Na2MnCoAs2 [P-4m2]
functional: r2SCAN
total magnetic moment per atom: 0.80 Bohr magnetons per atom

AgCuSn2 [Pmma]
functional: PBEsol
volume: 20.4 Å³ per atom